| Compound | Space group | Case | Theory | Remark | Electron band mass [mₑ] |
|---|---|---|---|---|---|
| Ca4SiGeO8 | F222 | - | PBEsol | - | 0.44 |
| CN4Na4Si | C2/m | - | r²SCAN | - | 0.57 |
| Mg5S2Te3 | I-4m2 | - | SCAN+rVV10 | - | 0.23 |
| AlO3Sc | P21/m | - | vdW-DF-C09 | - | 2.87 |
| AsGa3PSb | Cm | - | HSE06 | - | 0.07 |
| K2LiNaS2 | C2 | - | MS-PBEl | - | 0.35 |
| CsKNaAu3Bi2 | R3m | - | r²SCAN | - | 0.15 |
| BiCu2O4Y | P-3m1 | superlattice with 1/1 periodicity | PBEsol | - | 0.60 |
| BiO6ScSr2 | R-3 | - | r²SCAN | - | 0.63 |
| Br3Cs2F3KMo | Fmm2 | - | r²SCAN | doubtful | 1.17 |
| BiMg4N6P | Cm | - | LAK | - | 0.41 |
| AlCsS2 | C2/c | - | r2SCAN+SOC | - | 0.34 |